Simulation summary

Formula; Space group; Functional; Computed smallest valence-to-conduction band separation at the same k-point [eV]
SrCaSi; Pnma; HSE; 0.86